When an O vacancy in a stack of amorphous HfO2 between TiN(001) electrodes with 5.2 more O per nm² (2.1 Å from the electrode's outer plane at interface 1, at a site bonded to 1 Hf + 1 Ti, 8.6×10¹³ per cm²) is calculated with r2SCAN (remark: one site in one model; not checked against measurements), the formation energy at the electrode's Fermi level (against O2 molecules) is 3.62 eV, the scavenging energy to move this site's O into the electrode (negative if favourable) (on an inner site of the electrode's N, which is pushed towards the interface or into it) is 4.10 eV and the energy to move this site's O to the nearer interface (negative if favourable) is 1.78 eV. When N_i in a stack of amorphous SiO<sub>2</sub> between W(110) electrodes at 1.8 excess O per square nanometre (d = 1.3 Å from the electrode's outermost plane, interface 1, 8.8×10¹³ cm^-2) is calculated with LAK (remark: one site in one model; not checked against measurements), the formation energy at the electrode's Fermi level (against N2 molecules) is -1.54 eV.